First-principles data

Q: What does HSEsol give for Ag1 Ga1 S3 Zn1 [#1]?
A: The median energy of optical transitions is 6.994 eV.

Q: What does rev-vdW-DF2 give for O1 Se8 Te3 [#5]?
A: The median energy of optical transitions is 2.014 eV.

Q: What does GW (G₀W₀@PBEsol) give for FeSi-type OsSi?
A: The median energy of optical transitions is 3.932 eV.

Task: estimate the HSEsol result for ZrW2O8 [C2/m].
Answer: median energy of optical transitions 8.256 eV

Q: What does DFT (PBEsol) give for Cd1 Mg4 O5 [#82]?
A: The median energy of optical transitions is 7.797 eV.

Q: What does DFT (PBEsol) give for C3 O3 Rb1 [#12]?
A: The median energy of optical transitions is 1.629 eV.

Task: estimate the EV93 result for Hf1 Li1 Pb1 Rh1 [#216].
Answer: median energy of optical transitions 3.034 eV

Task: estimate the mBJ result for SnPb5S3Te3 [Cm].
Answer: median energy of optical transitions 2.877 eV

Task: estimate the r2SCAN meta-GGA result for As2 Co1 Rh1 S2 [#4].
Answer: median energy of optical transitions 3.227 eV and RhAsS–CoAsS mixing energy (P213 endmembers as reference) 13.71 meV per atom

Task: estimate the HLE16 result for Ge4 Se1 Te3 [#6].
Answer: median energy of optical transitions 1.744 eV

Q: What does r2SCAN meta-GGA give for GeSiN2O [Cc]?
A: The median energy of optical transitions is 10.60 eV.

Task: estimate the HSE06 hybrid DFT result for Al1 Ga7 Ge4 O20 [#3].
Answer: median energy of optical transitions 12.49 eV